Ta3HfO8 in Pmmm by r²SCAN-L (remark: doubtful: the cells may differ in a second way, such as a distortion that only some of them made, so their differences needn't come from the stated change) → average DOS within approximately ±0.4 eV of the Fermi level 0.925 states/eV per atom